| formula | symmetry | theory | remark | result |
|---|---|---|---|---|
| Al1 Ge3 K1 O8 | P4_2/m, no. 84 | r²SCAN+rVV10 | - | ΔH_f -2.26 eV atom⁻¹ |
| Co1 Ge1 H2 Th1 | P-6m2, no. 187 | r²SCAN+rVV10 | - | calculated density 9.57 g cm⁻³; atomisation energy per atom 4.54 eV atom⁻¹; DOS(E_F) 0.588 per eV per atom |
| Al2V4O13 | C2/m | GGA-PBE | - | theoretical energy band gap 2.15 eV |
| H4 Ni1 Sr2 | C2/m, no. 12 | DD-r²SCANH with spin-orbit coupling | - | theoretical energy band gap 2.24 eV |
| KCuAsO4 | I-4 | HSE | - | theoretical smallest valence-to-conduction band separation at the same k-point 3.67 eV; calculated density 3.70 g cm⁻³ |
| NiGeAs | Pmn21 | r²SCAN | - | ΔH_f -0.19 eV atom⁻¹ |
| CsCl-type cesium fluoride | Pm-3m, no. 221 | GGA-PBE | - | magnetic moment per atom 0.00 μB/atom |
| Cs2 K1 Nb1 Sn5 | Cmcm, no. 63 | GGA-PBE | - | calculated density 4.46 g cm⁻³; E_hull (compound itself excluded from the hull) 60 meV per atom; atomisation energy per atom 2.99 eV atom⁻¹; DOS(E_F) 0.66 per eV per atom |
| Cl5 Co1 Rb3 | I4/mcm, no. 140 | r²SCAN+U | the magnetic order is undecided | magnetic moment per atom 0.33 μB/atom |
| Pt2RhGe | Fmmm | r²SCAN | - | calculated density 15.90 g cm⁻³; E_hull (compound itself excluded from the hull) -6 meV per atom; atomisation energy per atom 5.51 eV atom⁻¹; DOS(E_F) 0.86 per eV per atom |
| Gd1 Ni1 Rh1 Si2 | I-4m2, no. 119 | r²SCAN+rVV10 | - | magnetic moment per atom 1.59 μB/atom |
| manganese orthogermanate | I-42d, no. 122 | r²SCAN+U | - | energy change from FM to the most stable non-FM ordering -46 meV per magnetic atom |